* wurtzite AlN (P63mc), electrons: PBEsol on HSE06 bands drift mobility μa along a at T = 300 K 890 cm² V⁻¹ s⁻¹, c-axis drift mobility (300 K) 550 cm² V⁻¹ s⁻¹
* Mg2PN3 (Cmc21), electrons: PBEsol on HSE06 bands drift mobility μa along a at T = 300 K 190 cm² V⁻¹ s⁻¹, carrier drift mobility in the b direction at 300 K 210 cm² V⁻¹ s⁻¹, c-axis drift mobility (300 K) 110 cm² V⁻¹ s⁻¹
* wurtzite ZnO (P63mc), holes: PBEsol on HSE06 bands + spin-orbit coupling drift mobility μd at T = 300 K 19 cm² V⁻¹ s⁻¹, density-of-states-weighted mobility at 300 K 71 cm² V⁻¹ s⁻¹, diffusivity D (T = 300 K) 0.49 cm²/s, transport relaxation time τ at 300 K 22 fs, percent of resistivity from LA and TA phonons (rounded to the nearest 5%) 25, modelled peak thermoelectric power factor at 300 K 14 μW/(cm K²)